DFT results

PW6B95-D3(BJ)//ωB97X-D3(BJ) gives gaseous Ru(tmm)Cl2(CO)2 (tmm: trimethylenemethane) (remark: a species has a lower, rearranged form) an energy of the triplet relative to the singlet of 75.1 kJ/mol.
ωB97M-V//ωB97X-D3(BJ) gives gaseous Ru(SiClF2)Cl3 an energy of the triplet relative to the singlet of 2.9 kJ/mol.
r2SCAN-D4//ωB97X-D3(BJ) gives gaseous Mo(NH2NH)Cp2Cl an energy of the triplet relative to the singlet of 26.5 kJ/mol.